Simulation summary

Nb3Co (space group Pm-3n), (111) surface plane | DFT-r2SCAN | surface energy: 2.51 J/m2
TlCaZrF7 (space group Cmcm) | DFT-r2SCAN | formation energy from the elements: -3.72 eV per atom
ZrMoSi (space group Pnma), (112) surface | DFT-r2SCAN | surface energy: 2.38 J/m2
Ag3Al (space group P6_3/mmc) | DFT-r2SCAN | transport spin polarisation Pt (negative for minority spin): 0.00 % | ħω_p (minimum over directions): 7.49 eV | max. eigenvalue of the ωp tensor: 8.78 eV | resistivity–mean free path product: 9.5 10⁻¹⁶ Ω m² | minimum ρλ over the transport axes: 8.1 10⁻¹⁶ Ω m² | (ρλ)_max (worst axis): 10.4 10⁻¹⁶ Ω m²
BiGeTe3 (space group P-31m) | AMSET without the carriers' screening of phonons (r2SCAN's bands fitted to HSE06's, with spin-orbit coupling) | Seebeck coefficient calculated with AMSET at 600 K and a hole concentration of 10¹⁹ cm⁻³: 194 μV K⁻¹ | polar optical phonon scattering rate of holes in the pure crystal at 600 K: 106.6 per ps | fraction of hole scattering due to polar phonons in the pure crystal at 600 K: 91 % | AMSET-predicted p-type electrical conductivity at a carrier density of 10¹⁹ cm⁻³ and T = 600 K: 62 S/cm
fluorite-type NiSi2 | DFT-r2SCAN | formation energy from the elements: -0.35 eV per atom [observed: formation enthalpy = -0.299 eV/atom (298 K)]
SrMg6MnO8 (space group P4/mmm), (001) surface plane | r2SCAN+U (remark: may be polar) | surface energy: 0.32 J/m2
TbZnAl (space group P63/mmc) | DFT-r2SCAN | volume: 20.7 A^3/atom
ZnGa2Te4 (space group I-4), temperature: 300 | Boltzmann equation in PET-MAD, on a structure that the potential relaxed and DFT didn't | directionally averaged lattice contribution to the thermal conductivity at 300 K (MLFF + BTE): 6.12 W/m-K | BTE-calculated κ_latt in the direction of easiest heat flow at 300 K (ML interatomic potential): 6.80 W/m-K | lattice thermal conductivity along the least conductive direction at 300 K (BTE, machine-learned potential): 5.79 W/m-K | ratio of κL along the most conductive direction to that along the least conductive at 300 K (Boltzmann transport, ML interatomic potential): 1.17 | average isotopically pure lattice thermal conductivity at 300 K (BTE, machine-learning potential): 6.30 W/m-K | average fractional linewidth Γ/ω at T = 300 K from the phonon BTE with an ML potential: 0.80 %
BaTiOF4 (space group Pca2_1) | DFT-HSE06 | calculated band gap: 6.03 eV
ordered Ge0.25Si0.75Te (space group R3m) | r2SCAN+rVV10 | formation energy from the elements: 0.17 eV per atom
La3Zn3Ge2SbO14 (space group P321), (02-21) surface plane | DFT-r2SCAN (remark: may be polar) | surface energy: 1.07 J/m2
Zn2SiO4 phase II | DFT-r2SCAN | magnetic moment: 0.00 μB/atom
ordered ZnSe0.5S0.5 (space group P-4m2), (110) surface plane | DFT-r2SCAN | surface energy: 0.66 J/m2
SrYScTe4 (space group P2/m) | DFT-r2SCAN | G: 22 GPa | Young's modulus (Y): 55 GPa
TaNb12Al3 (space group Pmmm), (101) surface plane | DFT-r2SCAN | surface energy: 2.25 J/m2
ScNiGe (space group Pnma) | r2SCAN+rVV10 | principal plasma energy ratio ħω_p,mid/ħω_p,max: 0.72 | solar-weighted absorptance of a planar surface: 50 % | luminous transmittance in daylight (10 nm film): 30 % | plasmonic quality factor −ε1/ε2 at 633 nm: 0.00 | reflectivity at 633 nm: 48 % | difference in reflectivity between polarization directions at a wavelength of 633 nm: 5 points
Ca3SbBO3 (space group P6_3/mmc) | r2SCAN+rVV10 | K0: 69 GPa
Zr4Ga2S (space group C2/m) | DFT-r2SCAN | magnetic moment: 0.00 μB/atom
γ-TiAl (space group P4/mmm) | DFT-PBEsol | K0: 121 GPa [observed: TiAl (γ, P4/mmm): bulk modulus = 110 GPa (298 K)]
CaAs2P (space group P-1) | r2SCAN+rVV10 | formation energy from the elements: -0.71 eV per atom
Cd4TeSe3 (space group Pmm2) | AMSET without the carriers' screening of phonons (r2SCAN's bands fitted to HSE06's, with spin-orbit coupling) | fraction of hole scattering due to polar phonons in the pure crystal at 600 K: 91 % | AMSET p-type PF_best/PF_worst at 600 K and the optimal doping for the best axis: 5.3 | AMSET best-axis power factor S²σ at optimal hole doping at 600 K: 11.0 μW/(cm K²) | AMSET-predicted p-type electrical conductivity at a carrier density of 10¹⁹ cm⁻³ and T = 600 K: 18 S/cm | μh (p = 10¹⁹ cm⁻³, 600 K, AMSET): 11 cm² V⁻¹ s⁻¹
CaCu4Ga (space group P-6m2) | DFT-r2SCAN | volume: 15.3 A^3/atom
Zn2PtO4 (space group Imma) | r2SCAN+rVV10 | volume: 11.1 A^3/atom
Zr2SeS2 (space group C2/m) | DFT-r2SCAN | magnetic moment: 0.00 μB/atom
SrMg2N2 (space group P-3m1), gap: own, wavelength: 1310, height: 262 | MPB, on r2SCAN | minimum waveguide pitch (two guides, λ = 1310 nm): 1535 nm
Cd2Sn2SbP3 (space group C2) | DFT-r2SCAN | magnetic moment: 0.00 μB/atom
KLaSe2 (space group R-3m) | r2SCAN with the gap of HSE06, with independent particles | highest principal refractive index n_max (1310 nm): 2.29
Sr2MnS3 (space group Pnma) | DFT-HSE06 | calculated minimum direct band gap: 2.99 eV | calculated band gap with SOC: 2.99 eV
spinel Ni2GeO4, temperature: 300, grain: 50, mass of: Ge, mass: 300.0 | Boltzmann equation in r2SCAN+U, with Ge's mass set to 300 (remark: without scattering by spins) | r2SCAN+U phonon thermal conductivity in the b direction at 300 K from the Boltzmann transport equation with one element's atomic mass changed: 30.73 W/m-K | lattice thermal conductivity along the c axis at 300 K (BTE, r2SCAN+U, one element's mass altered): 30.73 W/m-K | orientation-averaged lattice thermal conductivity κ_lat with boundary scattering in 50 nm grains and a modified mass for one element (r²SCAN+U, BTE, T = 300 K): 7.67 W/m-K
TaMo5 (space group C2/m) | r2SCAN+rVV10 | hyperbolic bandwidth: 0.00 eV | chroma √(a*² + b*²): 2 | CIELAB lightness: 81 | CIELAB a*: 2 | b* color value (+ yellow, − blue): -1 | lowest plasma energy ħω_p over all polarisations: 7.16 eV
ordered Mg0.2Zn0.8Se (space group P3m1) | Boltzmann equation in r2SCAN | κl,avg (300 K, phonon BTE, r2SCAN): 12.13 W/m-K | κ_lat along the lowest-conductivity axis (T = 300 K, BTE, r²SCAN): 9.01 W/m-K | highest-to-lowest directional ratio of lattice thermal conductivity κl at 300 K obtained by solving the BTE with r2SCAN force constants: 1.52 | r2SCAN BTE mode-averaged phonon linewidth normalized by frequency at 300 K: 0.85 %